Calculated properties

Compound & Space group & Method & E_f [eV/atom] \\
\hline
PdFe2MnB2 & Cmm2, #35 & SevenNet-l3i5 (machine-learned potential) & -0.2 \\